Within PBEsol, Zr2WSi2 (space group P4/mbm) is found to have a bulk modulus of 184 GPa.